{"compound": "Sn3Br2I4", "space_group": "P-3m1", "method": "optB88-vdW", "remark": "doubtful: it includes the strain energy of another functional's geometry", "formation energy [eV/atom]": -0.94}
{"compound": "C6 Si5 Sn1", "space_group": "Cm", "system": "neutral Si vacancy (V_Si) (site 1 of 5), 36-atom cell", "method": "LAK", "remark": "doubtful: the moment doesn't fit the electron count, so bands are partly filled on this k-mesh", "calculated largest energy gap near the Fermi level [eV]": 1.273, "calculated energy separation between the highest filled and lowest empty states [eV]": 0.000}
{"compound": "ordered Mg0.5Cd0.5Se", "space_group": "P3m1", "system": "P incorporated on the Se sublattice (P_Se) (site 5 of 6), 1 in 24", "method": "r2SCAN", "lattice parameter along the a axis [Å]": 4.294, "unit cell dimension c [Å]": 20.72, "doped-site bond distance d_avg, averaged over the 4 nearest neighbours [Å]": 2.569, "atomic volume change ΔΩ/Ω0 [%]": -0.095}
{"compound": "Co4 Ni3", "space_group": "Immm", "method": "PET-OMat-S (machine-learned potential)", "compression modulus [GPa]": 183}